Simulation summary

Crystal, Symmetry, System, Theory, Energy of formation [eV per atom]
Fe2SBr2, "C2/m, #12", -, r²SCAN+rVV10, -0.57
Y2Cr2O7, I41/a, -, r²SCAN+U, -2.95
Mg2MnVO4, I-4m2, -, r²SCAN+U, -2.53
AgCeSe2, "I4_1md, #109", -, r2SCAN meta-GGA, -1.40
Sc3B, "P6_3/mmc, #194", -, r2SCAN meta-GGA, -0.05
Ga3LaO6, "Cmc2_1, #36", -, r²SCAN+rVV10, -2.48
MoNiSi, Pnma, -, r2SCAN meta-GGA, -0.48
LaRuF7, P21, -, r²SCAN+rVV10, -3.10
In2Ni, "Fm-3m, #225", -, r2SCAN meta-GGA, -0.19
Al5N4, "Cm, #8", -, r2SCAN meta-GGA, -1.41
IrAu2O3, "P6/mmm, #191", -, r2SCAN meta-GGA, -0.19
Al5CrTa12C6, "P-62m, #189", -, r2SCAN meta-GGA, -0.53
Zr2HfN4, "Fd-3m, #227", -, r2SCAN meta-GGA, -1.78
ScPdZnF7, "P1, #1", -, r2SCAN meta-GGA, -2.88
Ga2Te, "P-3m1, #164", NM calculation, r²SCAN+rVV10, -0.19
Pd3Cu2Te4, "Cm, #8", -, r²SCAN+rVV10, -0.18
Mn2PtGe, P4/mmm, -, r2SCAN meta-GGA, -0.43
LaSbS, "P4/nmm, #129", -, rev-vdW-DF2, -1.67
Sn2C, "P-3m1, #164", -, r2SCAN meta-GGA, 0.94
BiGa8As6N, "F-43m, #216", -, r2SCAN meta-GGA, -0.23
Sn3Mn5Zr2, "Pmm2, #25", -, r2SCAN meta-GGA, 0.00
Ga2CdTe4, "R-3m, #166", -, optB86b-vdW, -0.24
Al2InGeO6, "R-3, #148", -, r²SCAN+U, -2.55
Ga2SiO3, P1, no spin, r2SCAN meta-GGA, -1.99